{"compound": "free-standing α-Al₂O₃(0001) slab (corundum, R3̄c) with 7 cation layers", "system": "indexed on a 4.8 × 4.8 × 13.0 Å cell, 2×2 cell, bare, doped with 2 Mg for Al and 1 O vacancy per 78 Å² cell, dopants in the outermost cation layer", "method": "LDA on r2SCAN+rVV10 geometries", "remark": "not checked against measurements", "solution energy (taking up rock-salt MgO and giving off corundum) [eV per Mg]": 1.005, "change in the vacuum level difference across the slab relative to the undoped slab (surface closer to the dopants minus surface farther away) [eV]": -1.14}
{"compound": "slab model of the monoclinic Hf₀.₅Zr₀.₅O₂ (1̄11) surface (P21/c, free-standing, 6 cation layers)", "system": "Hf and Zr in alternate planes, bare, doped with 1 Mg for Hf and 1 O vacancy per 44 Å² cell, dopants in the middle layers", "method": "one-shot HSE06 on r2SCAN+rVV10 orbitals and geometries", "remark": "not checked against measurements", "solution energy of Mg taking up rock-salt MgO and giving off monoclinic HfO₂ [eV per Mg]": 1.883}
{"compound": "a free-standing (100) film of 6 cation layers cut from β (C2/m) Ga2O3", "system": "indexed on a 12.2 × 3.0 × 5.8 Å cell, 2×1 cell, bare, doped with 2 Mg for Ga and 1 O vacancy per 35 Å² cell, dopants in the middle layers", "method": "PBEsol on r2SCAN+rVV10 geometries", "remark": "not checked against measurements", "solution energy (taking up rock-salt MgO and giving off β-Ga2O3) [eV per Mg]": 0.894, "magnitude of the doping-induced change in the vacuum-level step [eV]": 0.14}
{"compound": "substrate-free TiO₂ film (tetragonal rutile, P42/mnm) with (110) orientation and 6 layers of cations", "system": "2×1 cell, bare, doped with 1 Mg for Ti and 1 O vacancy per 38 Å² cell, dopants in the second cation layer", "method": "r2SCAN+rVV10", "remark": "not checked against measurements", "solution energy (taking up rock-salt MgO and giving off rutile TiO2) [eV per Mg]": 1.717, "change in the vacuum level difference across the slab relative to the undoped slab (surface closer to the dopants minus surface farther away) [eV]": -0.76}
{"compound": "a free-standing (001) film of 6 cation layers cut from polar orthorhombic (Pca21) ZrO2", "system": "polar axis c, 1×2 cell, with 2 × (OH⁻ added on the positive face and H⁺ added on the negative face), doped with 1 Mg for Zr and 1 O vacancy per 53 Å² cell, dopants in the outermost cation layer at the polarization's negative face", "method": "one-shot HSE06 on r2SCAN+rVV10 orbitals and geometries", "remark": "not checked against measurements", "solution energy of Mg taking up rock-salt MgO and giving off monoclinic ZrO₂ [eV per Mg]": -0.120}